Simulation summary

Q: What does r2SCAN give for Be2 P4 Si1 Sn1 (I-4)?
A: The ρ is 3.29 g/cm^3, the energy above the lowest-energy combination of other phases is 18 meV per atom and the atomization energy per atom is 3.99 eV per atom.

Q: What does a learned potential (on structures that it relaxed and DFT didn't) give for Bi4 O7 (P-1) (ion: O, by: vacancy, directions: 1)?
A: The MLIP migration energy for vacancy-mediated O diffusion along the most favorable pathway is 0.76 eV.

Q: What does r2SCAN, from the Fermi surface give for CaF2-type CoSi2?
A: The ⟨ω_p⟩ is 6.54 eV.
In experiments on it, the plasma energy is 5.8 eV (optical).

Q: What does r2SCAN give for layered alpha-LiAlO2?
A: The ε_∞ (r2SCAN) is 2.91.

Task: estimate the r2SCAN result for N7 Sc6 Zr2 (Fm-3m).
Answer: ρ 4.92 g/cm^3, energy above the lowest-energy combination of other phases 26 meV per atom, atomization energy per atom 6.61 eV per atom and electronic density of states at the Fermi level N(E_F) 0.24 per eV per atom

Task: estimate the r2SCAN+rVV10 result for Ge1 Nb1 Se1 (C2/m).
Answer: atomic volume 18.5 Å3/atom

Task: estimate the r2SCAN result for Ga1 Ge3 Nb5 (P6_3/mcm).
Answer: ρ 8.45 g/cm^3, energy above the lowest-energy combination of other phases 32 meV per atom, atomization energy per atom 5.66 eV per atom and electronic density of states at the Fermi level N(E_F) 0.33 per eV per atom

Task: estimate the vdW-DF3-opt2 result for Cu2 K1 Sb1 (P-3m1).
Answer: atomic volume 26.2 Å3/atom

Task: estimate the r2SCAN result for Ta3SnC2S2 (R-3m).
Answer: net magnetic moment μ 0.00 μB/atom

Q: What does r2SCAN give for Ag2 Ba3 O5 Te2 Y2 (Cmc2_1)?
A: The atomic volume is 21.4 Å3/atom.

Q: What does r2SCAN give for Ag16 Ca15 O64 P16 Zn1 (P1)?
A: The net magnetic moment μ is 0.00 μB/atom.

Q: What does r2SCAN+rVV10 give for Li2BaHfS4 (I-42m)?
A: The formation energy from the elements is -1.84 eV per atom.

Q: What does r2SCAN give for KPd4Pt4Si8 (P4)?
A: The modulus of rigidity (G) is 48 GPa and the elastic modulus (E) is 127 GPa.

Task: estimate the r2SCAN result for the (001) surface of Zr2ZnGa5 (I4/mmm).
Answer: surface energy per unit area 1.25 J/m2

Task: estimate the r2SCAN+rVV10 result for Ga1 Ge4 Rb1 Se10 (I-4).
Answer: ρ 3.59 g/cm^3, energy above the lowest-energy combination of other phases 48 meV per atom and atomization energy per atom 3.41 eV per atom

Task: estimate the r2SCAN result for a neutral O vacancy (V_O) in Cu3 La1 Ni4 O12 (Im-3) (O-rich).
Answer: energy of formation 1.92 eV